DFT results

Within r²SCAN+rVV10, a surface O atom (bonded to Ga, and to Si of the adsorbate; 1.1 Å above the adsorbate-free surface's top heavy atom) beside reacted SiCl4 (split into Cl2Si (on O) and 2 × Cl (on Ga)) on pristine (010) facet of β-phase Ga2O3 (coverage 0.73 × 10¹⁴ cm⁻²) (remark: the surface is metastable, as it has a lower form; other products may be lower) is found to have an interatomic distance between bonded O and Ga atoms of 1.83 Å and an O(surface)-Si(adsorbate) bond distance of 1.59 Å.

A surface O atom (bonded to Ga and In, and to Zr of the adsorbate; 0.4 Å below the adsorbate-free surface's top heavy atom) beside reacted Zr(NEtMe)4 (turned into C12H33N4Zr (with H from the slab, on Ga and O)) on OH-terminated amorphous InGaZnO4 (6.9 OH nm⁻²) (coverage 0.43 × 10¹⁴ cm⁻²) was studied in r²SCAN+rVV10 (remark: one small patch, and a learned potential made the glass; the surface is metastable, as it has a lower form; other products may be lower), where its interatomic distance between bonded O and Ga atoms equals 1.91 Å, its interatomic distance between bonded O and In atoms equals 2.06 Å and its O(surface)-Zr(adsorbate) bond distance equals 2.18 Å.